CoPdSi [P4/nmm]
functional: r²SCAN
volume: 12.5 Å³/atom